Task: estimate the DFT (PBEsol) result for scandium aluminate (space group R-3).
Answer: formation energy -3.31 eV per atom

Task: estimate the AM05 result for MnFe2Al3 (space group P4/mmm).
Answer: net magnetic moment μ 0.54 Bohr magnetons per atom

Task: estimate the MACE-MPA-0 (machine-learned potential) result for K2NbRuO6 (space group P4/mmm).
Answer: VRH shear modulus G 85.60 GPa, E_VRH 218.0 GPa, VRH Poisson's ratio 0.273, longitudinal sound speed in the polycrystalline material 7.598 km/s, polycrystalline transverse sound velocity 4.244 km/s and Debye temperature from elastic constants 600.3 K

Task: estimate the r2SCAN+rVV10 result for silver ferrite (space group I-42d).
Answer: maximum local spin moment 3.663 μB